Q: What does r2SCAN+D4 give for Si_Ga in wurtzite gallium(III) phosphide ((0001)-oriented, in-plane biaxial strain of -0.75%, 1 of 18 sites doped) (remark: doubtful: it includes the strain energy of another functional's geometry)?
A: The substitution energy is 1.64 eV.

Task: estimate the DFT-r2SCAN result for Mn_Si in hexagonal SiGe [P6̄m2] (1 out of 18) (remark: doubtful: it includes the strain energy of another functional's geometry).
Answer: substitution energy 1.53 eV

Task: estimate the DFT-r2SCAN result for Mn_Li (site 2 of 3) in tetragonal Li₆O₂ClBr [P4/mmm] (1 out of 18).
Answer: substitution energy 2.85 eV

Task: estimate the DFT-PBEsol result for Ta_Hf (site 2 of 2) in orthorhombic Hf₃WSi₈ [Amm2] (1 out of 12) (remark: doubtful: the cells may differ in a second way, such as a distortion that only some of them made, so their differences needn't come from the stated change).
Answer: substitution energy 0.72 eV

Q: What does DFT-PBE give for Ag_Zn in rhombohedral CdZnTe₂ [R3m] (1 out of 7)?
A: The substitution energy is 1.09 eV.

Task: estimate the PET-MAD-S 1.6 (machine-learned potential) result for Si_C in tetragonal Lu₆ZnSnC₂ [P4/mmm] (1 out of 6).
Answer: substitution energy 2.64 eV

Q: What does SevenNet-0 (machine-learned potential) give for I substituting for S in a sheet of GeS (1 in 16)?
A: The substitution energy is 0.15 eV.

Q: What does vdW-DF give for Na substituting for Ca (next to 1 Ca, 12 Mg and 3 Sr) in SrCa3Mg8 [P3m1] (1 in 9)?
A: The substitution energy is 0.54 eV.